Computed values

PdZnAl4 [I422], cadmium substituting for zinc, 1 out of 4 by PET-MAD-S 1.6 (machine-learned potential) → ΔE_sub 1.09 eV
WVS4 [P-6m2], indium substituting for tungsten, 1 out of 4 by PBE+D3(BJ) → ΔE_sub 5.46 eV